{"formula": "N_O + H near the interface of amorphous SiO2 on amorphous InGaZnO4", "case": "distance from interface 1 into the amorphous InGaZnO4: 3.0 Å", "xc": "HSE06", "remark": "one site in one model; includes a wider rearrangement of the stack; an unsure charge correction; the passivant doesn't stay bonded at the defect; not checked against measurements", "binding energy with respect to atomic H (positive = exothermic binding), q = +5 → +5 [eV]": 2.97, "detachment energy of hydrogen as a free atom when the Fermi level lies at the valence band edge of amorphous InGaZnO4 [eV]": 5.69, "detachment energy of hydrogen as a free atom when the Fermi level lies at midgap of amorphous InGaZnO4 [eV]": 4.38}
{"formula": "V_O with added H near the a-La2O3/a-SiO2 interface", "case": "distance from interface 1 into the amorphous La2O3: 1.8 Å", "xc": "r²SCAN", "remark": "one site in one model; the defect moves or rebonds away from this site; a lower structure may be missing; the passivant doesn't stay bonded at the defect; includes a wider rearrangement of the stack; an unsure charge correction; not checked against measurements", "detachment energy of hydrogen as a free atom when the Fermi level lies at the valence band edge of amorphous La2O3 [eV]": 4.58, "detachment energy of hydrogen as a free atom when the Fermi level lies at midgap of amorphous La2O3 [eV]": 2.72}
{"formula": "an O vacancy with added H near the interface of Al2O3 on GaN(0001)", "case": "4.8 Å into the amorphous Al2O3 from interface 1, the Ga face, (0001), of GaN against Al2O3", "xc": "HISS", "remark": "one site in one model; includes a wider rearrangement of the stack; the defect moves or rebonds away from this site; a lower structure may be missing; the passivant doesn't stay bonded at the defect; not checked against measurements", "H BE w.r.t. isolated atom (Fermi level at GaN VB maximum, positive = bound) [eV]": 4.06, "binding energy relative to an isolated H atom with the Fermi level at midgap of GaN (positive = bound) [eV]": 2.03}
{"formula": "N on Si's site with added H near the interface of nitrided SiO2 on 4H-SiC(11-20)", "case": "interface 1, depth 2.3 Å on the 4H-SiC side", "xc": "HSE06", "remark": "one site in one model; includes a wider rearrangement of the stack; the passivant doesn't stay bonded at the defect; not checked against measurements", "binding energy with respect to atomic H (positive = exothermic binding), q = 0 → 0 [eV]": 3.26, "Eb vs. free H atom (EF = Ev + Eg/2 in 4H-SiC, > 0 if bound) [eV]": 3.03, "energy released on binding a free H atom with the Fermi level at the bottom of the 4H-SiC conduction band [eV]": 3.26}
{"formula": "N vacancy with added H near the interface of Si3N4 on the polar faces of GaN", "case": "6.0 Å deep in GaN, interface 2, N-face (000-1) GaN/Si3N4", "xc": "HISS", "remark": "one site in one model; the passivant doesn't stay bonded at the defect; not checked against measurements", "binding energy with respect to atomic H (positive = exothermic binding), q = +2 → +2 [eV]": 3.44, "H BE w.r.t. isolated atom (Fermi level at GaN VB maximum, positive = bound) [eV]": 2.71, "binding energy relative to an isolated H atom with the Fermi level at midgap of GaN (positive = bound) [eV]": 2.11}
{"formula": "W on Ga's site with added H near the interface of amorphous Al2O3 on β-Ga2O3(-201)", "case": "7.0 Å into β-Ga2O3 from interface 1", "xc": "r²SCAN", "remark": "one site in one model; the passivant doesn't stay bonded at the defect; not checked against measurements", "binding energy with respect to atomic H (positive = exothermic binding), q = +3 → +3 [eV]": 2.47, "binding energy (positive if bound) relative to a free H atom (Fermi level at mid-gap of β-Ga2O3) [eV]": 2.16}